| formula | symmetry | case | functional | remark | result |
|---|---|---|---|---|---|
| TlSb4F13 | I-4 | conduction-band electrons | r2SCAN + SOC | - | highest power factor over relaxation time (with a coefficient of at least 100 microvolt per K, 300 K) 6.1 ×10¹⁰ W/(m K² s) |
| BaGe2P2 | P42mc | free holes | r2SCAN + SOC | The undoped crystal's own electrons and holes change the coefficient by 10 μV/K or more up to 10¹⁸ per cm³ at 900 K, and the second set's often at heavier doping and lower temperature too. Those values hang on the gap, and on giving electrons and holes the same relaxation time. r2SCAN usually makes a gap too narrow. HSE06 gives these bands a gap of 1.25 eV | highest power factor over relaxation time (with a coefficient of at least 100 microvolt per K, 300 K) 2.3 ×10¹⁰ W/(m K² s); highest power factor over relaxation time (with a coefficient of at least 100 microvolt per K, 600 K) 6.5 ×10¹⁰ W/(m K² s); highest power factor over relaxation time (with a coefficient of at least 100 microvolt per K, 900 K) 16 ×10¹⁰ W/(m K² s) |
| BaSr3Bi2O | I4mm | conduction-band electrons | HSE06 + SOC | - | highest power factor over relaxation time (with a coefficient of at least 100 microvolt per K, 900 K) 12 ×10¹⁰ W/(m K² s) |
| calcium hydroxide | C2/c | free holes | r2SCAN + SOC | - | highest power factor over relaxation time (300 K) 11 ×10¹⁰ W/(m K² s); highest power factor over relaxation time (600 K) 19 ×10¹⁰ W/(m K² s); highest power factor over relaxation time (900 K) 21 ×10¹⁰ W/(m K² s) |
| alpha-lanthanum sulfide | - | free holes | HSE06 + SOC | - | highest power factor over relaxation time (300 K) 12 ×10¹⁰ W/(m K² s); highest power factor over relaxation time (600 K) 24 ×10¹⁰ W/(m K² s); highest power factor over relaxation time (900 K) 31 ×10¹⁰ W/(m K² s) |
| CaAg2SiTe4 | I-42m | conduction-band electrons | r2SCAN + SOC | - | highest power factor over relaxation time (300 K) 5.9 ×10¹⁰ W/(m K² s); highest power factor over relaxation time (600 K) 15 ×10¹⁰ W/(m K² s); highest power factor over relaxation time (900 K) 20 ×10¹⁰ W/(m K² s) |
| HgCd4S5 | R3m | electrons | r2SCAN + SOC | - | highest power factor over relaxation time (300 K) 1.4 ×10¹⁰ W/(m K² s); highest power factor over relaxation time (600 K) 3.7 ×10¹⁰ W/(m K² s); highest power factor over relaxation time (900 K) 6.4 ×10¹⁰ W/(m K² s) |
| In2TeS2 | I41md | free holes | HSE06 + SOC | - | highest power factor over relaxation time (300 K) 7.6 ×10¹⁰ W/(m K² s); highest power factor over relaxation time (600 K) 10 ×10¹⁰ W/(m K² s); highest power factor over relaxation time (900 K) 12 ×10¹⁰ W/(m K² s) |
| CuAsS2 | Pnma | free holes | r2SCAN + SOC | The undoped crystal's own electrons and holes change the coefficient by 10 μV/K or more up to 10¹⁹ per cm³ at 600 K and up to 10²⁰ at 900 K, and the second set's often at heavier doping and lower temperature too. Those values, of which some even have their sign reversed, hang on the gap, and on giving electrons and holes the same relaxation time. r2SCAN usually makes a gap too narrow. HSE06 gives these bands a gap of 1.15 eV | highest power factor over relaxation time (with a coefficient of at least 100 microvolt per K, 300 K) 6.8 ×10¹⁰ W/(m K² s) |
| TbCl2F | C2/c | free holes | r2SCAN + SOC | - | highest power factor over relaxation time (300 K) 21 ×10¹⁰ W/(m K² s); highest power factor over relaxation time (600 K) 36 ×10¹⁰ W/(m K² s); highest power factor over relaxation time (900 K) 45 ×10¹⁰ W/(m K² s) |
| indium monosulfide | I4/mmm | free holes | HSE06 + SOC | - | highest power factor over relaxation time (with a coefficient of at least 100 microvolt per K, 600 K) 27 ×10¹⁰ W/(m K² s) |
| Sc3GaC | Pm-3m | conduction-band electrons | HSE06 + SOC | - | highest power factor over relaxation time (300 K) 4.3 ×10¹⁰ W/(m K² s); highest power factor over relaxation time (600 K) 14 ×10¹⁰ W/(m K² s); highest power factor over relaxation time (900 K) 25 ×10¹⁰ W/(m K² s) |